First-principles data

Q: What does r²SCAN give for Ta2AsO6F (Imma)?
A: The net magnetization is 0.00 μB/atom.

Task: estimate the r²SCAN result for BaZn3Al2 (P6/mmm).
Answer: ρ_calc 5.26 g/cm³, energy relative to the most stable decomposition products 112 meV/atom, crystal binding energy relative to isolated atoms 2.43 eV atom⁻¹ and electronic density of states at the Fermi level N(EF) 0.30 per eV per atom

Q: What does r²SCAN+U give for Sr2Co(SeO3)3 (P-1)?
A: The calculated bandgap energy is 3.50 eV.

Task: estimate the r²SCAN result for Ga4GeSb2Se (I-42m).
Answer: splitting between the lowest and next conduction bands at the conduction band minimum 1.15 eV, smallest separation ΔE_min to the next band for near-edge hole states 0.00 eV, mh* along the lightest direction 0.35 m0, mh* along the heaviest direction 0.41 m0, magnitude of the exchange splitting of the valence band edge 0.00 eV and energy separation between the highest and second-highest valence bands at the VBM k-point 0.00 eV

Task: estimate the PBEsol, with HSE06's band energies result for NaCd2InTe4 (I-42m).
Answer: acoustic-mode share of the resistance to electron transport, to the nearest 5 percent 0.00 %, momentum relaxation time τm of electrons 54 fs, electron mobility μe along the most favorable axis, from full electron–phonon matrix elements 660 cm²/(V s), thermopower magnitude at an electron density of 10¹⁸ cm⁻³ from the same model 240 μV/K, DOS effective mass m*d of electrons with HSE06 band energies 0.14 m0 and basal-plane electron mobility (tetragonal, trigonal or hexagonal crystal) 630 cm²/(V s)

Task: estimate the r²SCAN result for the (11-20) surface of Sr3CrS5 (P63/mcm).
Answer: electron work function 2.98 eV

Task: estimate the HSE06 result for AgCd2AlS4 (I-4).
Answer: calculated Eg^dir 2.38 eV

Task: estimate the r²SCAN result for double perovskite Gd2ZnTiO6.
Answer: lowest optical phonon frequency ω_opt(Γ) 79 cm-1

Task: estimate the r²SCAN result for Ti5ON4 (I4/m).
Answer: electron-phonon resistivity at 300 K 28.6 μΩ cm

Q: What does r²SCAN give for Hf2Te (C2/m)?
A: The bulk modulus is 85 GPa.

Q: What does G0W0@r²SCAN give for LiHf3Se6 (P-3m1)?
A: The quasiparticle band narrowing at the Fermi energy (G₀W₀ on top of r²SCAN) is -10 %, the G0W0 occupied bandwidth (r2SCAN starting point) is 0.53 eV and the G0W0 quasiparticle weight at the Fermi level (r2SCAN starting point) is 0.675.

Q: What does r²SCAN give for BeHfTe (Cmcm)?
A: The atomic volume is 20.7 Å³ per atom.